First-principles data

## AgIrLa$_{2}$ (space group P4/mmm)
DFT (PBEsol) results
energy of formation: -0.37 eV per atom

## Ti$_{3}$S$_{2}$Te$_{4}$ (space group P3m1)
r²SCAN+rVV10 results
energy of formation: -1.09 eV per atom